We ran r2SCAN+SOC on a neutral In-on-Sb antisite in In3SbSe2 (I4/mmm) (30-atom cell) and found that its D(E) averaged from about 0.4 eV below to about 0.4 eV above E_F is 0.297 states/eV per atom.
We ran hybrid DFT (HSE06) on Fe4Al3 (I4/mmm) and found that its D(E) averaged from about 0.2 eV below to about 0.2 eV above E_F is 0.300 states/eV per atom, its spin polarization around the Fermi energy is -15.07 % and its maximum spin magnetic moment on a single atom is 2.944 μB.
When ordered Hg0.25Zn0.75S0.625Se0.375 (R3m) is calculated with hybrid DFT (HSE06), the computed maximum bandgap in the neighbourhood of the Fermi energy is 0.800 eV and the computed E_LUMO − E_HOMO is 0.800 eV.
We ran r2SCAN+D4 on trigonal BaSi2 (P-3m1) and found that its D(E) averaged from about 0.4 eV below to about 0.4 eV above E_F is 0.297 states/eV per atom.
When the (110) surface of NbW (P4/nmm) (11.2 Å film) is calculated with MS1, the work function is 3.81 eV.
We ran optB86b-vdW on Nb2ZrVB3 (Cm) (remark: doubtful: it includes the strain energy of another functional's geometry) and found that its enthalpy of formation is -0.38 eV per atom.
We ran hybrid DFT (HSE06) on Zn substituting for Ge (4-fold site) in La2AgCu4Ge3 (P-4m2) (1 in 12) and found that its substitution energy E_sub is 0.43 eV.
We ran hybrid DFT (HSE06) on Sn at the Ge position (7-fold site) in Pt3Ge2 (Cmcm) (1 in 12) (remark: doubtful: it includes the strain energy of another functional's geometry) and found that its substitution energy E_sub is 0.15 eV.
We ran HISS+SOC on Ag2HgGeSe4 (I-42m) and found that its computed minimum direct band gap is 0.739 eV.
When a (001)-oriented surface of monoclinic CsSnCl3 (23.0 Å film) is calculated with mBEEF (remark: doubtful: it includes the strain energy of another functional's geometry), the specific surface energy is 0.05 J/m^2.
We ran DFT (r2SCAN) on a neutral missing K atom in K3B6O10Cl (R3m) (60-atom cell) and found that its average outward relaxation of the first-neighbor shell around the defect is 0.072 Å and its largest displacement magnitude among host-lattice atoms is 0.328 Å.
We ran r2SCAN+SOC on a neutral Sc interstitial in ScZr4Se8 (R-3m) (26-atom cell, from the pure elements) (remark: doubtful: it includes the strain energy of another functional's geometry) and found that its formation energy is -1.66 eV.